Task: estimate the rev-vdW-DF2 result for cyclo-CH(O)CHCH2CH2CHCH adsorbed on Ir(111).
Answer: sum of net atomic Bader charges over the adsorbate -0.43 e, ΔΦ_ads at an area of 1.03 nm² per adsorbate -1.05 eV and highest unscaled harmonic adsorbate frequency ω_max 3023 1/cm

Q: What does rev-vdW-DF2 give for CH2C(CH)OH adsorbed on Ru(10-11)?
A: The sum of net atomic Bader charges over the adsorbate is -0.55 e, the ΔΦ_ads at an area of 0.93 nm² per adsorbate is -0.58 eV and the highest unscaled harmonic adsorbate frequency ω_max is 3613 1/cm.

Q: What does r²SCAN+rVV10 give for pyridine adsorbed on amorphous SiO2 with 4.1 F per nm² (coverage 0.69 per nm², intact) (remark: one small patch, and a learned potential made the glass; the surface is metastable, as it has a lower form)?
A: The adsorbate charge state from Bader charge analysis (net charge, electron gain negative) is 0.08 e and the change in vacuum level on adsorption is -1.17 eV.

Q: What does rev-vdW-DF2 give for CHC(C)O on Rh(211)?
A: The sum of net atomic Bader charges over the adsorbate is -0.62 e, the ΔΦ_ads at an area of 1.07 nm² per adsorbate is 0.47 eV and the highest unscaled harmonic adsorbate frequency ω_max is 2945 1/cm.

Task: estimate the rev-vdW-DF2 result for CO adsorbed on Al/Ni-terminated NiAl(110) precovered with 8.5 CO per nm² (0.94 nm² of surface per periodic cell).
Answer: sum of net atomic Bader charges over the adsorbate -0.35 e, adsorbate-induced work function change 0.01 eV and highest unscaled harmonic adsorbate frequency ω_max 2010 1/cm

Q: What does r²SCAN+rVV10 give for ZrCp(NMe2)3 adsorbed on Si(111), with one H on each top Si atom (coverage 0.87 per nm², intact)?
A: The adsorbate charge state from Bader charge analysis (net charge, electron gain negative) is 0.00 e and the change in vacuum level on adsorption is -0.17 eV.

Task: estimate the rev-vdW-DF2 result for cyclo-[CH(SiH2)CHCHCHCH] on Si-terminated NiSi2(111).
Answer: sum of net atomic Bader charges over the adsorbate -0.89 e, ΔΦ_ads at an area of 1.15 nm² per adsorbate -0.41 eV and highest unscaled harmonic adsorbate frequency ω_max 3101 1/cm

Task: estimate the rev-vdW-DF2 result for surface-bound (CH3)3CNH on (10-11)-oriented hexagonal MoSi2 with silicon termination.
Answer: sum of net atomic Bader charges over the adsorbate -0.71 e, ΔΦ_ads at an area of 1.07 nm² per adsorbate -0.77 eV and highest unscaled harmonic adsorbate frequency ω_max 3149 1/cm

Task: estimate the rev-vdW-DF2 result for CH2CH on Mo(111).
Answer: sum of net atomic Bader charges over the adsorbate -0.87 e, ΔΦ_ads at an area of 1.2 nm² per adsorbate -0.08 eV and highest unscaled harmonic adsorbate frequency ω_max 2941 1/cm

Q: What does rev-vdW-DF2 give for adsorbed Ta(CO)3 on Si-terminated TaSi2(10-12)?
A: The sum of net atomic Bader charges over the adsorbate is 0.24 e, the ΔΦ_ads at an area of 1.53 nm² per adsorbate is 0.19 eV and the highest unscaled harmonic adsorbate frequency ω_max is 1978 1/cm.

Q: What does r²SCAN+rVV10 give for Zr(NMe2)4 adsorbed on hydroxylated wurtzite ZnO(10-10), with 3.0 terminal OH, 3.0 bridging OH and 3.0 H2O per nm² (non-dissociative adsorption, θ = 0.75 nm⁻²) (remark: the gap nearly closes, so it's sensitive to the cell and method; at best metastable, as a reacted form is lower in r2SCAN+rVV10; a bond of the surface opens)?
A: The adsorbate charge state from Bader charge analysis (net charge, electron gain negative) is 0.06 e and the change in vacuum level on adsorption is 0.38 eV.

Task: estimate the r²SCAN+rVV10 result for SiMe2(OMe)2 adsorbed on hydroxylated α-Al2O3(0001), with 15.3 bridging OH per nm² (non-dissociative adsorption, θ = 0.73 nm⁻²).
Answer: adsorbate charge state from Bader charge analysis (net charge, electron gain negative) 0.00 e and change in vacuum level on adsorption -0.34 eV

Q: What does r²SCAN+rVV10 give for SiCl4 on TiN(111) with the next N layer replaced by a full layer of F (non-dissociative adsorption, θ = 1.08 nm⁻²) (remark: an idealized termination)?
A: The adsorbate charge state from Bader charge analysis (net charge, electron gain negative) is 0.03 e and the work function shift upon adsorption is -0.02 eV.

Q: What does rev-vdW-DF2 give for CH2OH adsorbed on Pt(111)?
A: The sum of net atomic Bader charges over the adsorbate is 0.13 e, the ΔΦ_ads at an area of 1.29 nm² per adsorbate is -0.31 eV and the highest unscaled harmonic adsorbate frequency ω_max is 3533 1/cm.

Q: What does r²SCAN+rVV10 give for EtOH adsorbed on a free monolayer of MoS2, with one top S in 16 missing (non-dissociative adsorption, θ = 0.72 nm⁻²)?
A: The adsorbate charge state from Bader charge analysis (net charge, electron gain negative) is -0.01 e and the change in vacuum level on adsorption is -0.23 eV.

Task: estimate the r²SCAN+rVV10 result for ZnMe2 adsorbed on bare NiSi(010), in the setting Pnma, whose b is the shortest axis (non-dissociative adsorption, θ = 0.89 nm⁻²) (remark: the thin slab distorts; the surface is metastable, as it has a lower form; at best metastable, as a reacted form is lower in r2SCAN+rVV10).
Answer: adsorbate charge state from Bader charge analysis (net charge, electron gain negative) -0.06 e and work function shift upon adsorption -0.22 eV

Task: estimate the r²SCAN+rVV10 result for RuCpEt(CO)2 adsorbed on amorphous Si2N2O with 1.7 NH2, 3.4 OH and 3.4 NH per nm² (non-dissociative adsorption, θ = 0.85 nm⁻²) (remark: one small patch, and a learned potential made the glass; the surface is metastable, as it has a lower form).
Answer: adsorbate charge state from Bader charge analysis (net charge, electron gain negative) 0.00 e and change in vacuum level on adsorption -0.63 eV

Q: What does rev-vdW-DF2 give for adsorbed BC on Si-terminated NbSi2(10-12)?
A: The sum of net atomic Bader charges over the adsorbate is -2.05 e, the ΔΦ_ads at an area of 1.53 nm² per adsorbate is -0.03 eV and the highest unscaled harmonic adsorbate frequency ω_max is 1262 1/cm.

Q: What does r²SCAN+rVV10 give for SiH2(NEt2)2 adsorbed on bare cubic TaN(100), distorted (non-dissociative adsorption, θ = 0.65 nm⁻²) (remark: the thin slab distorts; the surface is metastable, as it has a lower form)?
A: The adsorbate charge state from Bader charge analysis (net charge, electron gain negative) is 0.15 e and the work function shift upon adsorption is -0.81 eV.

Task: estimate the r²SCAN+rVV10 result for AlMe3 adsorbed on GaN(0001), with H on three in four of the top Ga atoms (non-dissociative adsorption, θ = 0.95 nm⁻²) (remark: the slab has an unscreened polarization field; a bond of the surface opens).
Answer: adsorbate charge state from Bader charge analysis (net charge, electron gain negative) 0.33 e and change in vacuum level on adsorption -1.00 eV

Q: What does r²SCAN+rVV10 give for CF on amorphous HfO2 with 6.7 OH/nm² (non-dissociative adsorption, θ = 0.84 nm⁻²) (remark: one small patch, and a learned potential made the glass; at best metastable, as a reacted form is lower in r2SCAN+rVV10; a bond of the surface opens)?
A: The adsorbate charge state from Bader charge analysis (net charge, electron gain negative) is -0.03 e, the change in vacuum level on adsorption is 0.29 eV and the absolute value of the Hirshfeld magnetic moment on the adsorbate is 0.54 μ_B.

Task: estimate the rev-vdW-DF2 result for CCHCC on W(110).
Answer: sum of net atomic Bader charges over the adsorbate -2.19 e, ΔΦ_ads at an area of 1.14 nm² per adsorbate -0.06 eV and highest unscaled harmonic adsorbate frequency ω_max 3018 1/cm

Q: What does rev-vdW-DF2 give for Mo(NH3)(PF3)2* on the Mo/N-terminated β-Mo2N(001) surface (remark: some starts fell apart, so it may be short-lived)?
A: The sum of net atomic Bader charges over the adsorbate is -0.78 e, the ΔΦ_ads at an area of 1.62 nm² per adsorbate is -0.16 eV and the highest unscaled harmonic adsorbate frequency ω_max is 3439 1/cm.

Task: estimate the rev-vdW-DF2 result for atomic Ti adsorbed on Si-terminated C54-TiSi2(111) precovered with 2.2 Ti(Cp) per nm² (1.82 nm² of surface per periodic cell) (remark: the program warned about an electronic state).
Answer: sum of net atomic Bader charges over the adsorbate 0.92 e, adsorbate-induced work function change -0.05 eV and highest unscaled harmonic adsorbate frequency ω_max 218 1/cm